Task: estimate the r²SCAN result for NdNi₂Al₅ in No. 71.
Answer: bulk modulus 106 GPa

Q: What does r²SCAN+rVV10 give for CuSbTe in No. 12?
A: The bulk modulus is 26 GPa.

Q: What does r²SCAN give for Cu₂ZnGeSe₂S₂ in No. 31?
A: The bulk modulus is 74 GPa.

Task: estimate the r²SCAN result for Ti₂Cu₃ in No. 139.
Answer: bulk modulus 147 GPa

Q: What does r²SCAN give for Sr₄PI₅ in No. 12?
A: The bulk modulus is 17 GPa.

Task: estimate the r²SCAN result for BeAlB in No. 216.
Answer: bulk modulus 146 GPa

Q: What does GGA-PBEsol give for Sr₂Ag₂Al in No. 43?
A: The bulk modulus is 41 GPa.

Task: estimate the r²SCAN+rVV10 result for Al5O6(BO3) in Cmc21.
Answer: bulk modulus 176 GPa
When it is measured, the bulk modulus is 148 GPa (ceramic, 99% dense).

Q: What does r²SCAN+D4 give for TeSe2 in R-3m?
A: The bulk modulus is 28 GPa.

Task: estimate the r²SCAN result for ordered Ba₀.₂Sr₀.₈O in No. 166.
Answer: bulk modulus 89 GPa

Task: estimate the r²SCAN result for Ca₂AlO₃I in No. 129.
Answer: bulk modulus 43 GPa

Task: estimate the r²SCAN result for Pd12Cu6Sn in R-3.
Answer: bulk modulus 173 GPa